Computed values

LAK run on ordered Sn0.75Si0.25 (I-42d, No. 122) (remark: doubtful: it includes the strain energy of another functional's geometry) finished: mixing energy relative to Sn and Si in the I41/amd structure = 112.5 meV atom⁻¹